First-principles data

We ran HSE06 (relaxed in HSE06) on N on O's site in amorphous In-Zn oxide (In:Zn = 1:2) (at an O site originally bonded to Zn at 2.02 Å, Zn at 2.04 Å, In at 2.09 Å, In at 2.16 Å) (remark: a learned potential made the glass; not checked against measurements, and a related check on crystals missed; one site in one model) and found that its effective correlation energy U is -0.18 eV.
We ran ωB97M-V//ωB97X-D3(BJ) on the vapor-phase elimination of atomic Cl from ReOCl to give ReO (remark: not checked against measurements; a ground state's spin is unsure; lacks the spin-orbit correction) and found that its bond dissociation energy at 0 K is 4.62 eV.
We ran HSE06 on an As-on-Ge substitution in GeSi$_{3}$ in P-4m2 (atomically ordered alloy) (remark: a further charge may be stable; this method missed its lab check) and found that its highest stable charge is 1 e and its lowest stable charge is 0.00 e.
When a C atom (in C3H11HfO6Ti; bonded to 3 H and O; one of 3 alike) of the adsorbed product of the step Hf-O-H* + Ti(OMe)4 → Hf-O-Ti(OMe)3* + MeOH (earlier: HfCl4 binds at O-H and loses Cl as HCl, then H2O replaces the grafted group's Cl with OH, releasing HCl (three times)) on α-cristobalite SiO2(101) with 4.9 single silanols per nm² (coverage 0.61 per nm²) is calculated with HSE06 ΔSCF on r²SCAN+rVV10 geometries (remark: not checked against measurements; the product may have lower forms), the core-level C 1s binding-energy shift (relative to C bonded to 3 H and O in gaseous Ti(OMe)4) is 0.64 eV.
We ran r²SCAN+rVV10 on a Pca2_1 Hf$_{0.5}$Zr$_{0.5}$O$_{2}$ (111) slab in vacuum (5 cation layers) (polar axis: c, cation order: alternating Hf/Zr planes, cell: 1×2 (91 Å²), adsorbates per cell: 3 OH⁻ (positive face) and 3 H⁺ (negative face)) (remark: not checked against measurements) and found that its mean cation Bader charge in cation layer 1 (counted from the polarization's positive face) is 2.64 e, its mean cation Bader charge in cation layer 2 (counted from the polarization's positive face) is 2.67 e, its mean cation Bader charge in cation layer 3 (counted from the polarization's positive face) is 2.67 e, its mean cation Bader charge in cation layer 4 (counted from the polarization's positive face) is 2.67 e and its mean cation Bader charge in cation layer 5 (counted from the polarization's positive face) is 2.64 e.
We ran harmonic transition-state theory on RPBE//rev-vdW-DF2 on the surface reaction SiHF$_{3}$* → SiHF$_{2}$* + F* on the Si-terminated PtSi(011) surface (axes b < a < c) and found that its log10 of the backward rate constant in s⁻¹ (300 °C, per site at unit coverages) is -5.2 and its log10 of the reaction probability per collision from the gas (300 °C) is -14.1.
When Mg in P6$_{3}$/mmc is calculated with PBEsol, the cohesive energy is 1.72 eV/atom. In the lab, Mg (hcp, P63/mmc) shows a cohesive energy of 1.52 eV per atom.
When HfCl4 adsorbed on a full inhibitor layer of butylamine (bound by BuNH2 + OH* → C4H10N* + H2O; 4.2 per nm²) on a-HfO$_{2}$ with a surface OH coverage of 6.7 per nm² (in-plane cell area 1.19 nm², pressure of the gas 10 Pa) is calculated with transition-state theory on r²SCAN+rVV10 (remark: not checked against measurements; it binds more strongly between the inhibitors; one patch of a glass that a learned potential made; rates may be too high at low temperature; with estimated vibrations), the log10 of the equilibrium fractional coverage by the intact molecule, ignoring reactions (250 °C) is -8.0.
We ran r²SCAN+rVV10 on wurtzite ZnO:Sc with 4.17% cation-site substitution and 2.08% of cation sites vacant for charge compensation (fully relaxed, single Zn$_{45}$Sc$_{2}$O$_{48}$ SQS) and found that its volume per cation site is 23.47 Å³, its c/a ratio is 1.587 and its mean internal parameter u is 0.3853.
When amidinate ligand transfer to the Al/Co-terminated CoAl(110) surface (AlH(Me-amd)* → AlH* + Me-amd*) (Me-amd: N,N'-dimethylacetamidinate) is calculated with optB88-vdW//rev-vdW-DF2 (remark: this method puts whole depositions too far uphill), the reaction energy (each species adsorbed separately) is 0.79 eV.
When a Fe interstitial adjacent to a substitutional B atom in diamond cubic Si in Fd-3m (charge +1, spin 2, about Cs symmetry, nucleus: B with 4 Si at 2.10 to 2.17 Å and 1 Fe at 2.17 Å, part of the defect, 2.17 Å from the atom with the most spin) is calculated with HSE06, the quadrupole coupling eQVzz/h of ¹¹B is -0.64 MHz, the field-gradient asymmetry η is 0.57, the net spin on the atom (in its Voronoi cell) is 0.071 electrons, the net s spin on the atom (in its PAW sphere) is -0.002 electrons and the net p spin on the atom (in its PAW sphere) is 0.033 electrons.
We ran r2SCAN on a Ga atom (bonded to 5 O; 3.65 Å from the defect) at an O vacancy (charge +2; the missing O was bonded to 1 In, 2 Ga and 1 Zn; nearest metals Ga at 2.3 Å, In at 2.4 Å, Ga at 2.5 Å, Ga at 2.8 Å and Zn at 2.9 Å) in amorphous InGaZnO$_{4}$ (remark: such values missed their lab check; a learned potential made the glass) and found that its quadrupole coupling C_Q of ⁷¹Ga is -15.3 MHz and its field-gradient asymmetry η is 0.61.
When Be on C's site in 4H-SiC in P63mc (on the quasi-cubic site of C, net spin 1 μB at charge +3 and 0 μB at charge +2) is calculated with r²SCAN + one-dimensional multiphonon theory with HSE06 coupling (remark: it has rearranged away from the named sites; a lower electronic state was found; from an extrapolated curve; other routes probably dominate; such values missed their lab check badly, and real capture can be far faster), the direct multiphonon capture cross-section at 300 K (electron capture at charge +3) is 1.4e-20 cm².
When AlMe2Cl adsorbed on fluorinated α-Al2O3(0001), with 5.1 terminal F and 5.1 bridging F per nm² (not dissociated, surface concentration 0.73E14 cm-2) is calculated with r²SCAN+rVV10, the deformation energy of the surface is 1.68 eV, the deformation energy of the adsorbate is 0.84 eV, the interaction energy of the deformed adsorbate and surface is -4.29 eV and the nonlocal dispersion term of the adsorption energy is -0.32 eV.
When the elementary step CCHCO* + * → CHC* + CO* on Rh(111) is calculated with harmonic transition-state theory on r²SCAN+rVV10//rev-vdW-DF2 (remark: the same calculation in rev-vdW-DF2 missed its lab check on barriers; the slab's lower magnetic state isn't used), the log10 of the forward rate constant in s⁻¹ (200 °C) is 7.1, the log10 of the forward rate constant in s⁻¹ (300 °C) is 8.4, the log10 of the forward rate constant in s⁻¹ (400 °C) is 9.3 and the log10 of the backward rate constant in s⁻¹ (300 °C, per site at unit coverages) is 1.0.
We ran detailed balance with unit sticking on r²SCAN+rVV10//rev-vdW-DF2 on BHCl2 adsorbed on Cu(111) (remark: the same calculation in rev-vdW-DF2 missed its lab check on binding energies) and found that its log10 of the desorption rate constant in s⁻¹ (200 °C) is 5.6, its log10 of the desorption rate constant in s⁻¹ (300 °C) is 7.4 and its log10 of the desorption rate constant in s⁻¹ (400 °C) is 8.7.